## HCOOH on O-precovered Ru(0001) (quarter monolayer, hcp hollows, 2×2 periodicity), molecular adsorbate, areal density 0.99 nm⁻²
r2SCAN+rVV10 results
d_min(O_ads-Ru_surf): 2.15 Å
shortest hydrogen-to-acceptor distance, O-H···O, with the H from the adsorbate: 1.55 Å
largest change in C–O bond distance upon adsorption: -0.050 Å
largest change in O–H bond distance upon adsorption: 0.044 Å
largest change in C–H bond distance upon adsorption: -0.004 Å

## SiMe3(OMe) adsorbed on bare RuO2(110), molecular adsorbate, areal density 0.85 nm⁻²
vdW-DF2 results
remark: at best metastable, as a reacted form is lower in r2SCAN+rVV10
d_min(O_ads-Ru_surf): 2.29 Å

## clean RuAl(110) with adsorbed O3, coverage 1.00 per nm², reacted: split into 3 × O (on Al and Ru), 2 O-O bonds opened
r2SCAN+rVV10 results
d_min(O_ads-Ru_surf): 2.01 Å
d_min(O_ads-Al_surf): 1.77 Å